DFT results

[derived from AMSET without the carriers' screening of phonons (r²SCAN's bands fitted to HSE06's, with spin-orbit coupling), and from the phonons' Boltzmann equation (r²SCAN+rVV10)] wurtz-stannite MgCu2SiSe4: ZT_max (p-type, T = 900 K, κph scaled from 300 K) = 0.66
[r²SCANh] LuCuO2 [R-3m]: ΔEf = -2.61 eV per atom
[DFT-r2SCAN] KTeCl5 [Cc]: ΔEf = -1.16 eV per atom
[r²SCAN+rVV10] TlSbP2S6 [P2_1]: κL along a at room temperature (BTE, r2SCAN) = 0.59 W/mK, κL along b at room temperature (r2SCAN, phonon BTE) = 0.51 W/mK, lattice contribution to the c-axis thermal conductivity at room temperature from Boltzmann transport theory at the r2SCAN level = 0.58 W/mK, phonon mean-free-path at a normalised accumulated thermal conductivity of 0.5 at room temperature (Peierls–Boltzmann equation, r²SCAN) = 30.7 nm, mean κ_lat at room temperature with no phonon–isotope scattering (r2SCAN phonon BTE) = 0.56 W/mK, τ_4ph⁻¹/τ_tot⁻¹ for heat-carrying modes (r2SCAN-BTE, T = 300 K) = 14.5 %